We ran r²SCAN on Na2CdMnCl6 (R3, #146) and found that its calculated band gap E_g is 2.7 eV.

We ran HSE on Zr3Ga3Al2 (Pmmm) and found that its calculated band gap E_g is 0.0 eV.

We ran GGA-PBEsol on AgZnPO4 (silver zinc phosphate) (I-4, #82) and found that its calculated band gap E_g is 1.5 eV.

When Ba2FePtO6 (Fm-3m) (-0.8% biaxial strain in the (110) plane) is calculated with HSE, the calculated band gap E_g is 0.0 eV.

When a 2D sheet of Sn2SeTe is calculated with HSE, the calculated band gap E_g is 1.3 eV.

Measurements on WSi2 (hexagonal, P6222) find a band gap of 0.4 eV (film, resistivity vs temperature). When β-tungsten disilicide is calculated with r²SCAN (remark: doubtful: the gap is so narrow that the bands may be crossed or inverted), the calculated band gap E_g is 0.1 eV.

We ran HSE on Ge5S2SeTe2 (I4mm) and found that its calculated band gap E_g is 0.6 eV.

When In5Al3P4Sb4 (R3m) (+1.6% biaxial strain in the (0001) plane, other dimensions held) is calculated with HSEsol, the calculated band gap E_g is 0.2 eV.

When WMoSSe3 (Pm, #6) (+1.6% uniaxial strain parallel to [010]) is calculated with r²SCAN+D3(BJ), the calculated band gap E_g is 0.9 eV.

We ran GGA-PBEsol on MnIr4Al5 (P4/mmm, #123) (cell parameters taken from MnCo4Al5) and found that its calculated band gap E_g is 0.0 eV.

We ran r²SCANh on C2I4O2Pt2 (C2/c, #15) (ε_biax = -2.25% in the (001) plane) and found that its calculated band gap E_g is 2.4 eV.

We ran GGA-PBEsol on Ca2Si3O8 (C2/m) (+0.5% biaxial strain in the (001) plane) and found that its calculated band gap E_g is 4.4 eV.